First-principles data

crystal & symmetry & functional & result \\
\hline
Mg2CdHgTe2Se2 & P1 & PET-OMAD-S (machine-learned potential) & VRH shear modulus G 12.02 GPa; Young's modulus E in the Hill approximation 32.91 GPa; highest Γ-point phonon frequency of the simulation cell 279.8 cm⁻¹; mixing enthalpy with respect to I$\bar{4}$ Mg$_{2}$CdHgTe$_{4}$ and I$\bar{4}$ Mg$_{2}$CdHgSe$_{4}$ 5.931 meV/atom; ν$_{VRH}$ 0.369; polycrystalline longitudinal sound velocity 3.311 km s⁻¹ \\
PdNi3GeSi & P3m1 & PET-OMat-S (machine-learned potential) & VRH shear modulus G 52.38 GPa; Young's modulus E in the Hill approximation 142.5 GPa; elastic stiffness constant C$_{11}$ 282.0 GPa; elastic stiffness constant C$_{12}$ 184.4 GPa; elastic stiffness constant C$_{13}$ 114.4 GPa; elastic stiffness constant C$_{33}$ 199.8 GPa \\
ZrOsFeSn & P$\bar{4}$3m & PET-OMat-S (machine-learned potential) & VRH shear modulus G 92.40 GPa; Young's modulus E in the Hill approximation 236.3 GPa; elastic stiffness constant C$_{11}$ 292.5 GPa; elastic stiffness constant C$_{12}$ 121.0 GPa; elastic stiffness constant C$_{44}$ 97.10 GPa; highest Γ-point phonon frequency of the simulation cell 254.8 cm⁻¹ \\
alpha-lead(IV) oxide & - & PBEsol & VRH shear modulus G 41.50 GPa; Young's modulus E in the Hill approximation 110.7 GPa; ν$_{VRH}$ 0.333; polycrystalline longitudinal sound velocity 4.149 km s⁻¹; v$_{t}$ (polycrystal) 2.075 km s⁻¹; Debye temperature derived from elastic moduli 289.4 K \\
Ca$_{6}$CuPtAu & P312 & PET-MAD-S 1.6 (machine-learned potential) & VRH shear modulus G 11.74 GPa; Young's modulus E in the Hill approximation 31.27 GPa; highest Γ-point phonon frequency of the simulation cell 210.6 cm⁻¹; mixing enthalpy with respect to P$\bar{3}$1m Ca$_{6}$Pt$_{2}$Au and P$\bar{3}$1m Ca$_{6}$Cu$_{2}$Au -4.917 meV/atom; ν$_{VRH}$ 0.332; polycrystalline longitudinal sound velocity 3.463 km s⁻¹ \\
BiSeI & P21/m & PET-OMat-S+D3(BJ) (machine-learned potential) & VRH shear modulus G 7.78 GPa; Young's modulus E in the Hill approximation 20.29 GPa; ν$_{VRH}$ 0.304 \\
hexagonal LaScCu4 & P6/mmm & PET-OMat-S (machine-learned potential) & VRH shear modulus G 17.05 GPa; Young's modulus E in the Hill approximation 47.63 GPa; elastic stiffness constant C$_{11}$ 125.5 GPa; elastic stiffness constant C$_{12}$ 82.97 GPa; elastic stiffness constant C$_{13}$ 53.29 GPa; elastic stiffness constant C$_{33}$ 88.73 GPa \\
BaSrCaPbSe4 & P2/m & r2SCAN & VRH shear modulus G 27.55 GPa; Young's modulus E in the Hill approximation 68.93 GPa; mixing enthalpy with respect to P2/m Sr$_{2}$CaPbSe$_{4}$ and P2/m Ba$_{2}$CaPbSe$_{4}$ 15.52 meV/atom; ν$_{VRH}$ 0.251; polycrystalline longitudinal sound velocity 3.961 km s⁻¹; v$_{t}$ (polycrystal) 2.284 km s⁻¹ \\
ordered Cd$_{0.6}$Hg$_{0.4}$Se$_{0.2}$Te$_{0.8}$ & R3m & PBEsol & VRH shear modulus G 14.01 GPa; Young's modulus E in the Hill approximation 37.91 GPa; elastic stiffness constant C$_{11}$ 66.32 GPa; elastic stiffness constant C$_{12}$ 33.97 GPa; elastic stiffness constant C$_{13}$ 29.32 GPa; elastic stiffness constant C$_{33}$ 69.31 GPa \\
rhombohedral cadmium metastannate & - & r2SCAN & VRH shear modulus G 49.97 GPa; Young's modulus E in the Hill approximation 135.1 GPa; elastic stiffness constant C$_{11}$ 274.4 GPa; elastic stiffness constant C$_{12}$ 143.8 GPa; elastic stiffness constant C$_{13}$ 99.22 GPa; elastic stiffness constant C$_{33}$ 185.1 GPa \\
CoAgCu$_{4}$ & P4mm & PET-OMat-S (machine-learned potential) & VRH shear modulus G 45.43 GPa; Young's modulus E in the Hill approximation 122.6 GPa; elastic stiffness constant C$_{11}$ 213.2 GPa; elastic stiffness constant C$_{12}$ 82.47 GPa; elastic stiffness constant C$_{13}$ 119.6 GPa; elastic stiffness constant C$_{33}$ 155.8 GPa \\
SrMg$_{6}$AlIn & P4mm & MACE-MPA-0 (machine-learned potential) & VRH shear modulus G 16.25 GPa; Young's modulus E in the Hill approximation 42.35 GPa; highest Γ-point phonon frequency of the simulation cell 243.3 cm⁻¹; mixing enthalpy with respect to P4/mmm SrMg$_{6}$Al$_{2}$ and P4/mmm SrMg$_{6}$In$_{2}$ 1.217 meV/atom; ν$_{VRH}$ 0.303; polycrystalline longitudinal sound velocity 4.566 km s⁻¹ \\
RuBiPb & Fdd2 & PET-MAD-S 1.6 (machine-learned potential) & VRH shear modulus G 40.50 GPa; Young's modulus E in the Hill approximation 104.1 GPa; highest Γ-point phonon frequency of the simulation cell 204.3 cm⁻¹; ν$_{VRH}$ 0.285; polycrystalline longitudinal sound velocity 3.368 km s⁻¹; v$_{t}$ (polycrystal) 1.848 km s⁻¹ \\
ordered In$_{0.2}$Ga$_{0.2}$Al$_{0.6}$Sb & Cm & PET-OMat-S+D3(BJ) (machine-learned potential) & VRH shear modulus G 25.75 GPa; Young's modulus E in the Hill approximation 66.03 GPa; ν$_{VRH}$ 0.282; Vickers hardness (empirical model) 3.889 GPa; polycrystalline longitudinal sound velocity 4.196 km s⁻¹; v$_{t}$ (polycrystal) 2.312 km s⁻¹ \\
Fe$_{5}$CoPdPt$_{3}$ & Pmm2 & PET-OMat-S (machine-learned potential) & VRH shear modulus G 59.82 GPa; Young's modulus E in the Hill approximation 157.8 GPa; highest Γ-point phonon frequency of the simulation cell 232.7 cm⁻¹; mixing enthalpy with respect to Pmmm Fe$_{5}$CoPt$_{4}$ and Pmmm Fe$_{5}$CoPd$_{4}$ -5.259 meV/atom; ν$_{VRH}$ 0.319; polycrystalline longitudinal sound velocity 4.209 km s⁻¹ \\
Sr$_{2}$Ag$_{2}$Ga & C2/c & PET-MAD-S 1.6 (machine-learned potential) & VRH shear modulus G 15.15 GPa; Young's modulus E in the Hill approximation 40.36 GPa; ν$_{VRH}$ 0.332; polycrystalline longitudinal sound velocity 3.241 km s⁻¹; v$_{t}$ (polycrystal) 1.625 km s⁻¹; Debye temperature derived from elastic moduli 181.6 K \\
Ti$_{3}$Cu$_{2}$O & P4$_{1}$32 & PET-OMat-S (machine-learned potential) & VRH shear modulus G 83.86 GPa; Young's modulus E in the Hill approximation 213.8 GPa; elastic stiffness constant C$_{11}$ 249.6 GPa; elastic stiffness constant C$_{12}$ 112.3 GPa; elastic stiffness constant C$_{44}$ 95.87 GPa; ν$_{VRH}$ 0.275 \\
La$_{8}$P$_{4}$S$_{3}$ & C2/m & PET-OMat-S (machine-learned potential) & VRH shear modulus G 34.94 GPa; Young's modulus E in the Hill approximation 88.60 GPa; ν$_{VRH}$ 0.268; polycrystalline longitudinal sound velocity 4.585 km s⁻¹; v$_{t}$ (polycrystal) 2.582 km s⁻¹; Debye temperature derived from elastic moduli 281.2 K \\
Ca2GeTe3 & Immm & PBE0 & VRH shear modulus G 27.71 GPa; Young's modulus E in the Hill approximation 68.46 GPa; ν$_{VRH}$ 0.235; polycrystalline longitudinal sound velocity 4.071 km s⁻¹; v$_{t}$ (polycrystal) 2.395 km s⁻¹; Debye temperature derived from elastic moduli 252.4 K \\
Na$_{2}$LiCa$_{6}$N$_{3}$Te$_{3}$ & C2/m & PET-OMAD-S+D3(BJ) (machine-learned potential) & VRH shear modulus G 49.34 GPa; Young's modulus E in the Hill approximation 115.7 GPa; highest Γ-point phonon frequency of the simulation cell 496.1 cm⁻¹; mixing enthalpy with respect to P4/mmm LiCa$_{2}$NTe and P4/mmm NaCa$_{2}$NTe 1.327 meV/atom; ν$_{VRH}$ 0.172; polycrystalline longitudinal sound velocity 5.588 km s⁻¹ \\
BaIrRhSi$_{2}$ & I$\bar{4}$m2 & SevenNet-l3i5 (machine-learned potential) & VRH shear modulus G 35.37 GPa; Young's modulus E in the Hill approximation 91.35 GPa; elastic stiffness constant C$_{11}$ 149.8 GPa; elastic stiffness constant C$_{12}$ 73.31 GPa; elastic stiffness constant C$_{13}$ 48.15 GPa; elastic stiffness constant C$_{33}$ 74.24 GPa \\
Ta$_{2}$WB$_{2}$ & P4/mbm & PET-OMat-S (machine-learned potential) & VRH shear modulus G 195.3 GPa; Young's modulus E in the Hill approximation 477.4 GPa; elastic stiffness constant C$_{11}$ 555.7 GPa; elastic stiffness constant C$_{12}$ 134.2 GPa; elastic stiffness constant C$_{13}$ 182.3 GPa; elastic stiffness constant C$_{33}$ 472.6 GPa \\
Au$_{2}$AgAl & P4/mmm & PET-OMat-S (machine-learned potential) & VRH shear modulus G 22.18 GPa; Young's modulus E in the Hill approximation 62.36 GPa; elastic stiffness constant C$_{11}$ 125.3 GPa; elastic stiffness constant C$_{12}$ 105.3 GPa; elastic stiffness constant C$_{13}$ 103.8 GPa; elastic stiffness constant C$_{33}$ 118.8 GPa \\
LaGaSbBi & C222$_{1}$ & PBEsol & VRH shear modulus G 33.76 GPa; Young's modulus E in the Hill approximation 85.47 GPa; ν$_{VRH}$ 0.266; polycrystalline longitudinal sound velocity 3.634 km s⁻¹; v$_{t}$ (polycrystal) 2.052 km s⁻¹; Debye temperature derived from elastic moduli 224.0 K \\